Calculated properties

crystal, space group, case, functional, computed electronic band gap [eV]
TaPtAl, "F-43m, cubic", under uniaxial strain of -2.4% in the [110] direction, mBEEF, 0.2